Simulation summary

| Crystal | Space group | Case | Theory | Remark | E_vac − E_VBM [eV] |
|---|---|---|---|---|---|
| zinc blende ZnPo(110) surface | - | 11.1 Å thick film | r2SCAN+D3(BJ)-ATM+SOC | - | 4.34 |
| potassium sodium vanadium oxide (KNa2VO4) | - | (100) surface slab, ≈14-Å-thick layer with the outermost O substituted by Se, indices in the ordered crystal's lattice basis | r²SCAN | - | 6.40 |
| ordered Cd0.75Zn0.25S0.75Te0.25(010) surface | #8 | 6.2 Å thick film | r²SCAN | - | 6.06 |
| Sr4O3F2(010) surface | #12 | 3.6 Å thick film | r²SCAN | - | 3.44 |
| InAl3As2Sb2 | R3m | (11-20) surface, 10.6 Å film | HSE06 | - | 5.34 |
| avogadrite (KBF4) | - | (100) surface, 13.0 Å thick film | r2SCAN+rVV10 | - | 8.41 |
| BiSb5SeTe8 | #8 | 2D sheet, number of layers: 2 | LDA | doubtful | 5.00 |
| Pt3Sn2SeS9 | #8 | 2D sheet, 1 layer thick | r²SCAN | doubtful | 6.07 |